According to DFT-PBEsol, a (001) thin film of Co-Ni compound Co₂Ni (about 10 Å thick ({100} on the underlying cubic axes), with Ru for the outermost Co) has a net magnetization of 1.29 μB/atom.